Simulation summary

Q: What does DFT-r2SCAN give for La5Ge2C2 [Pbam]?
A: The rms displacement of C along the a axis at 298 K is 0.138 Å, the u_rms(C) along b at 298 K is 0.099 Å and the rms displacement of C along c at 298 K is 0.091 Å.

Q: What does r2SCAN+rVV10 give for ordered FeTe0.25Se0.75 [Amm2]?
A: The rms displacement of Fe along the a axis at 298 K is 0.099 Å, the u_rms(Fe) along b at 298 K is 0.100 Å, the rms displacement of Fe along c at 298 K is 0.136 Å, the rms displacement of Te along the a axis at 298 K is 0.107 Å, the u_rms(Te) along b at 298 K is 0.114 Å and the rms displacement of Te along c at 298 K is 0.111 Å.

Task: estimate the r2SCAN+rVV10 and r2SCAN result for AsP5 [Cm].
Answer: Fröhlich α (holes) 0.035, binding energy E_pol of a hole polaron 0.66 meV, m* (hole polaron) 0.41 m₀ and average LO phonon energy 20 meV

Q: What does DFT-r2SCAN give for CaSn2O5 [P-1]?
A: The Ca root mean square displacement (1D RMSD) at 298 K is 0.084 Å, the Sn root mean square displacement (1D RMSD) at 298 K is 0.067 Å and the O root mean square displacement (1D RMSD) at 298 K is 0.090 Å.